According to TM, Al₂GaB₂P₂N₃ (Cm, monoclinic) (remark: doubtful: it includes the strain energy of another functional's geometry) has an enthalpy of mixing ΔH_mix from the Imm2 end members GaAl₂B₂N₅ and GaAl₂B₂P₅ of 273.8 meV atom⁻¹.
At the PET-MAD-S 1.6 (machine-learned potential) level, Al₂GaB₂P₃N₂ (Imm2, orthorhombic) (remark: doubtful: the cell and its end members may not have kept one structure) shows an enthalpy of mixing ΔH_mix from the Imm2 end members GaAl₂B₂N₅ and GaAl₂B₂P₅ of 421.1 meV atom⁻¹.